Simulation summary

Formula & Symmetry & System & Method & Remark & Formation energy [eV] \\
\hline
Au9AgIn2 & P4/mmm, No. 123 & neutral In self-interstitial (In_i), 24-atom cell, from the pure elements & HSE06 hybrid DFT & doubtful: it includes the strain energy of another functional's geometry & 3.76 \\
MgZn6S7 & R3m, No. 160 & neutral vacant Zn site (Va_Zn) (site 4 of 6), 42-atom cell, from the pure elements & r2SCAN+rVV10 & doubtful: it includes the strain energy of another functional's geometry & 4.72 \\
La2Ir4CuGa3 & P-4m2, No. 115 & neutral antisite La on the Ga sublattice (La_Ga) (4-fold site), 30-atom cell, from the pure elements & vdW-DF & doubtful: it includes the strain energy of another functional's geometry & 1.41 \\
SrPtCuZn & R3m & neutral Zn-on-Pt antisite, 32-atom cell, from the pure elements & r2SCAN meta-GGA & - & 1.35 \\
AlSnS2 & R-3m, No. 166 & neutral antisite Al on the Sn sublattice (Al_Sn), 28-atom cell, from the pure elements & MACE-MPA-0 (machine-learned potential) & - & 0.22 \\
Pt3Cu2Al3 & P4mm, No. 99 & neutral vacant Cu site (Va_Cu) (next to 4 Al and 8 Pt), 32-atom cell, from the pure elements & r2SCAN+rVV10 & doubtful: it includes the strain energy of another functional's geometry & 0.75 \\
HfTa5C6 & P-3m1 & neutral Ta vacancy (site 2 of 3), 48-atom cell, from the pure elements & DFT (PBEsol) & - & 4.68 \\
K2Na3AuO4 & C2/m, No. 12 & neutral K self-interstitial (K_i), 30-atom cell, from the pure elements & r2SCAN+D3(BJ)-ATM & - & 1.36 \\
BaHSI & P6_3mc, No. 186 & neutral vacant S site (Va_S), 32-atom cell, from the pure elements & r2SCAN meta-GGA & - & 2.35 \\
Ta5Mo3 & Pmm2, No. 25 & neutral vacant Mo site (Va_Mo) (next to 4 Mo and 4 Ta), 32-atom cell, Mo-rich & DFT (PBEsol) & - & 3.81 \\
In2BPAs2 & Imm2, No. 44 & neutral antisite As on the P sublattice (As_P), 30-atom cell, from the pure elements & DFT (PBEsol) & - & 0.07 \\
SrIrCuZn & R3m & neutral Sr vacancy, 32-atom cell, from the pure elements & MACE-MPA-0 (machine-learned potential) & - & 2.96 \\
Sr4GeSeI2 & P2/m, No. 10 & neutral vacant Ge site (Va_Ge), 32-atom cell, from the pure elements & AM05 & doubtful: it includes the strain energy of another functional's geometry & 3.43 \\
ordered CsLi2As0.5Sb0.5 & Pmm2, No. 25 & neutral O interstitial (O_i), 32-atom cell, from the pure elements & SOGGA & - & -2.51 \\
Y2Se3 & C2/m, No. 12 & neutral vacant Y site (Va_Y) (site 1 of 3), 30-atom cell, Se-rich & r2SCAN+D3(BJ)-ATM & doubtful: it includes the strain energy of another functional's geometry & 3.72 \\
Ge4Si3 & Cm, No. 8 & neutral Li interstitial (Li_i), 42-atom cell, Ge-rich & optB86b-vdW & doubtful: it includes the strain energy of another functional's geometry & 0.37 \\